reaction CH2C(C)CH* → CH2CC* + CH* on Al/Cu-terminated θ-CuAl2(101) by rev-vdW-DF2 (remark: this method missed its lab check) => intrinsic activation energy of the surface step, from the adsorbed reactant 1.49 eV
reaction CH* → C* + H* on Sc/Si-terminated ScSi(010) (axes c < a < b) by rev-vdW-DF2 (remark: this method missed its lab check) => intrinsic activation energy of the surface step, from the adsorbed reactant 1.23 eV